Computed values

crystal & space group & case & functional & remark & result \\
\hline
Co$_4$MoTa & F$\bar{4}$3m & Ru incorporated on the Co sublattice (Ru$_{\mathrm{Co}}$), 1 out of 16 & DFT-PBE & - & density of states within about 0.4 eV of the Fermi level 1.588 states/eV per atom \\
fluorite-type cobalt disilicide & - & Bi incorporated on the Si sublattice (Bi$_{\mathrm{Si}}$), 1 out of 16 & DFT-PBEsol & - & density of states within about 0.4 eV of the Fermi level 0.312 states/eV per atom \\
TiInO3 & R3c & - & DFT (r2SCAN) & - & density of states within about 0.4 eV of the Fermi level 0.383 states/eV per atom \\
SnVH & P$\bar{6}$m2 & - & AM05 & - & density of states within about 0.4 eV of the Fermi level 0.838 states/eV per atom \\
BaPtSb & P-6m2 & Bi substituting for Sb, 1 in 8 & rSCAN & doubtful & density of states within about 0.4 eV of the Fermi level 0.517 states/eV per atom \\
Ni$_2$PdPtSi$_4$ & Pm & Au incorporated on the Pt sublattice (Au$_{\mathrm{Pt}}$), 1 out of 4 & DFT (r2SCAN) & - & density of states within about 0.4 eV of the Fermi level 0.291 states/eV per atom \\
ordered Bi$_2$P$_2$Te$_{0.5}$S$_{2.5}$ & P2/m & - & DFT (r2SCAN) & - & density of states within about 0.4 eV of the Fermi level 0.317 states/eV per atom \\
SnNiAg$_2$ & P4/nmm & neutral Ag antisite on the Sn site (Ag$_{\mathrm{Sn}}$), supercell of 32 atoms & DFT-PBE & - & density of states within about 0.4 eV of the Fermi level 0.463 states/eV per atom \\
NiCoFe$_2$ & Pmmm & Ru incorporated on the Co sublattice (Ru$_{\mathrm{Co}}$), x_Ru = 25% & DFT-PBE & - & density of states within about 0.4 eV of the Fermi level 1.236 states/eV per atom; spin polarisation near the Fermi level -0.65 %; net spin moment of the cell 22.8 μB; largest spin moment on one atom 2.200 μB \\
In4GaSb5 & R3m & Te substituting for Sb (site 3 of 5), 20% Te & DFT (r2SCAN) & doubtful & density of states within about 0.4 eV of the Fermi level 0.269 states/eV per atom \\
Cu2Sb-type manganese aluminum germanide & - & Mg incorporated on the Mn sublattice (Mg$_{\mathrm{Mn}}$), x_Mg = 25% & DFT-PBEsol & - & density of states within about 0.4 eV of the Fermi level 0.504 states/eV per atom; spin polarisation near the Fermi level -24.39 %; net spin moment of the cell 5.523 μB; largest spin moment on one atom 1.980 μB \\
PtSeTe & P3m1 & neutral Se antisite on the Te site (Se$_{\mathrm{Te}}$), supercell of 27 atoms & DFT-PBE & doubtful & density of states within about 0.4 eV of the Fermi level 0.320 states/eV per atom \\
WRu3O8 & Pmmm & - & optB86b-vdW & - & density of states within about 0.4 eV of the Fermi level 0.752 states/eV per atom \\
niobium(IV) carbide & F$\bar{4}$3m & - & DFT-PBE & - & density of states within about 0.4 eV of the Fermi level 0.503 states/eV per atom \\
palladium silicide & P31m & Al incorporated on the Si sublattice (Al$_{\mathrm{Si}}$) (site 2 of 2), 1 out of 9 & DFT (r2SCAN) & - & density of states within about 0.4 eV of the Fermi level 0.244 states/eV per atom \\
ordered Sn$_{0.5}$Si$_2$Ge$_{1.5}$C & Cm & Bi incorporated on the Ge sublattice (Bi$_{\mathrm{Ge}}$) (site 3 of 3), 1 out of 9 & r2SCAN+D3(BJ)-ATM & - & density of states within about 0.4 eV of the Fermi level 0.087 states/eV per atom \\
TaZr$_2$HfS$_8$ & - & neutral S monovacancy (V$_{\mathrm{S}}$) (site 2 of 4) in a sheet, supercell of 24 atoms & DFT-PBEsol & doubtful & density of states within about 0.4 eV of the Fermi level 0.408 states/eV per atom \\
TiCu$_4$P$_2$As$_2$ & P4/mmm & S incorporated on the P sublattice (S$_{\mathrm{P}}$) (4-fold site), 1 out of 8 & DFT-PBEsol & - & density of states within about 0.4 eV of the Fermi level 0.537 states/eV per atom \\
TaS$_4$ & P4/mcc & - & DFT-PBEsol & - & density of states within about 0.4 eV of the Fermi level 0.229 states/eV per atom \\
ordered Ta$_{0.5}$Nb$_{0.5}$SiC$_2$ & P3m1 & - & DFT-PBE & - & density of states within about 0.4 eV of the Fermi level 0.370 states/eV per atom \\
CuS & - & sheet & PBE+D2 & doubtful: the average over energy may be far from the value at the Fermi level itself, and can even change the other way & density of states within about 0.4 eV of the Fermi level 0.400 states/eV per atom \\
ordered SnS$_{0.5}$Se$_{0.5}$Te & P3m1 & Bi incorporated on the Te sublattice (Bi$_{\mathrm{Te}}$) (site 2 of 2), x_Bi = 12.5% & r2SCAN+D3(BJ) & - & density of states within about 0.4 eV of the Fermi level 0.377 states/eV per atom \\
Al$_2$CuIr & Cmme & - & PBE+rVV10L & - & density of states within about 0.4 eV of the Fermi level 0.081 states/eV per atom \\
nickel monosilicide & Pmmn & neutral Ni monovacancy (V$_{\mathrm{Ni}}$), supercell of 32 atoms & DFT-PBEsol & - & density of states within about 0.4 eV of the Fermi level 0.304 states/eV per atom \\